Calculated properties

compound & symmetry & system & method & remark & result & observed \\
\hline
Sr2LaNbN4 & Pmn2_1 & neutral V_N (site 2 of 3), pure-element reservoirs, 32-atom supercell & SevenNet-0 (machine-learned potential) & - & formation energy 2.65 eV & - \\
TiCo6Al5 & Cmmm & (010) surface, 6.0 Å film & HSE06 hybrid DFT & - & near-Fermi-level density of states (DOS, window half-width ≈ 0.2 eV) 0.405 states/eV per atom & - \\
CsCa2O6I & R3 & - & DFT (PBEsol) & doubtful & hole effective mass m_h* harmonically averaged over directions 3.716 m_0 & - \\
InAl3As2Sb2 & P3m1 & (11-20) surface, 10.6 Å film & DFT-LDA & doubtful: it includes the strain energy of another functional's geometry & surface energy 0.53 J m-2 & - \\
Pt2NiCuAl6 & P3m1 & neutral Al vacancy (next to 3 Cu and 3 Pt), 30-atom cell, from the pure elements & PET-MAD-S 1.6 (machine-learned potential) & - & formation energy 1.84 eV & - \\
SrCuO2 & Cmcm & In substituting for Sr, 1 in 8 & DFT (PBEsol) & - & substitutional energy 4.01 eV & - \\
VNi & P4/mmm & (1 1 0) face, slab thickness = 10.6 Å & DFT-LDA & doubtful: it includes the strain energy of another functional's geometry & surface energy 3.19 J m-2 & - \\
Ni2Cu3Al3 & P-62m & (10-10) face, slab thickness = 16.8 Å & r2SCAN meta-GGA & doubtful: the k-mesh, or the interpolation on it, may be too coarse & near-Fermi-level density of states (DOS, window half-width ≈ 0.2 eV) 0.421 states/eV per atom & - \\
chalcopyrite cadmium germanium phosphide & I-42d & - & HSE06 hybrid DFT & - & computed maximum bandgap in the neighbourhood of the Fermi energy 1.706 eV; computed ε(lowest unoccupied) − ε(highest occupied) 1.706 eV & band gap = 1.8 eV \\
Ta2Te3 & P2_1/m & 2D form, 2 ML & DFT-LDA & - & near-Fermi-level density of states (DOS, window half-width ≈ 0.2 eV) 0.369 states/eV per atom & - \\
Pd2Ag7 & P-62m & Li substituting for Ag (13-fold site), 1 in 21 & DFT (PBEsol) & - & near-Fermi-level density of states (DOS, window half-width ≈ 0.4 eV) 0.311 states/eV per atom & - \\
Ga2Al3N3P2 & R3m & Mg_Al (next to 1 N), 1 out of 12 & HSE06 hybrid DFT & - & near-Fermi-level density of states (DOS, window half-width ≈ 0.4 eV) 0.069 states/eV per atom & - \\
Y2NiSi2 & C2/m & (0 1 0) face, slab thickness = 8.3 Å & HSE03 & doubtful: it includes the strain energy of another functional's geometry & surface energy 1.72 J m-2 & - \\
La2Pd3AgP4 & P-4m2 & - & HSE06 hybrid DFT & - & formation energy per atom -1.03 eV/atom & - \\
W2Ru3Ir3 & P-6m2 & Mo_W (site 1 of 2), 1 out of 6 & rMS-RPBEl & doubtful: it includes the strain energy of another functional's geometry & substitutional energy 0.07 eV & - \\
Y2Sc3GaN6 & C2/m & Zr_Sc (site 1 of 2), 16.7% Zr substitution & HSE06 hybrid DFT & - & computed maximum bandgap in the neighbourhood of the Fermi energy 1.241 eV; computed ε(lowest unoccupied) − ε(highest occupied) 0.000 eV & - \\
Ba2Pd4CuSn3 & P-4m2 & Sr_Ba, 1 out of 8 & r2SCAN meta-GGA & - & near-Fermi-level density of states (DOS, window half-width ≈ 0.4 eV) 0.536 states/eV per atom & - \\
magnesium selenate & Pnma & Au_Mg, 1 out of 8 & DFT (PBEsol) & - & substitutional energy 7.35 eV & - \\
Nb14PtSn & Cmmm & - & DFT (PBEsol) & - & bulk modulus B 188 GPa & - \\
CdHgZn2S4 & Pm & Cu_Cd, 1 out of 4 & r2SCAN meta-GGA & - & substitutional energy 1.34 eV & - \\
Cu8Ge & I4/mmm & (1 1 0) face, slab thickness = 10.7 Å & mBEEF & doubtful: it includes the strain energy of another functional's geometry & surface energy 1.47 J m-2 & - \\
Hf2WTiC4 & R3m & neutral Ti-on-W antisite, 32-atom cell, from the pure elements & DFT (PBEsol) & - & formation energy -2.07 eV & - \\
Sc3Rh2 & - & thin (0001)-oriented layer, thickness ≈ 11 Å & MS1 & - & computed VBM–CBM gap 0.00 eV & - \\
Ti2PdIn & P4/mmm & - & r2SCAN meta-GGA & - & near-Fermi-level density of states (DOS, window half-width ≈ 0.4 eV) 1.107 states/eV per atom & - \\
TiTaMo2 & Cmcm & (0 0 1) face, slab thickness = 9.0 Å & EAM (force field) & - & surface energy 1.93 J m-2 & - \\
Sc4GeO8 & C2/m & (1 0 0) face, slab thickness = 10.1 Å & HISS & - & ionisation energy 10.10 eV & - \\
AgTeSe4 & P2/c & (110) surface, 11.9 Å film & DFT (PBEsol) & - & surface energy 0.10 J m-2 & - \\
zinc-blende cadmium(II) sulfide & - & Pd_Cd, 1 out of 16 & r²SCAN+rVV10 & - & net spin magnetic moment per cell 2 μB; highest spin moment of any atom 0.905 μB & - \\
ZrTiMn4 & P-3m1 & (10-10) surface, 8.3 Å film & r2SCAN meta-GGA & doubtful: it includes the strain energy of another functional's geometry & surface energy 2.67 J m-2 & - \\
Cr2TeO6 & - & thin (001)-oriented layer, approximately 9 Å thick, with S on the outermost O sites & PBEsol+SOC & - & highest spin moment of any atom 2.688 μB; highest atom-resolved orbital moment m_L in absolute value 0.037 μB & - \\
SrRhGe3 & I4mm & - & r²SCAN+SOC & doubtful: it includes the strain energy of another functional's geometry & formation energy per atom -0.60 eV/atom & - \\
CdMg3Te4 & Pmm2 & - & HSE06 hybrid DFT & - & cell parameter a 4.589 Å; unit-cell edge length b 9.168 Å; c 6.479 Å; crystallographic density D_x 4.238 g cm⁻³; mean nearest-neighbor separation 2.801 Å; mean separation ⟨d⟩ between magnesium and its 4 closest neighbors 2.796 Å & - \\